Q: What does HSE06 on r2SCAN geometries give for an O atom (bonded to 1 In, 1 Ga and 1 Zn; 2.59 Å from the defect) at interstitial H (charge -1; as H on metal; nearest metals In at 1.9 Å, In at 2.1 Å, Ga at 3.1 Å, Ga at 3.1 Å and Zn at 3.4 Å) in a-InGaZnO4 at a low density of 5.24 g/cm³ (remark: such values missed their lab check; a learned potential made the glass; usually not the lowest form at this charge)?
A: The electric quadrupole coupling constant C_Q of the O-17 nucleus is 5.50 MHz.